Simulation summary

SnInAg2 (No. 38) | PBEsol (remark: without LO-TO splitting) | ω_max(Γ): 155 cm^-1